DFT results

gallium oxide (space group R-3) by an optimally tuned hybrid with spin-orbit coupling => calculated band gap 4.96 eV; vs measured: Ga2O3 (monoclinic, C2/m): band gap = 4.9 eV
TlGe2PTe4 (space group R3m) by HSE06 hybrid DFT => calculated band gap 0.52 eV
SrZn2Al2Ge2 (space group P-3m1) by r2SCAN meta-GGA => calculated band gap 0.00 eV
CuGaTeS (space group Cc) by HSE06 hybrid DFT => calculated band gap 1.63 eV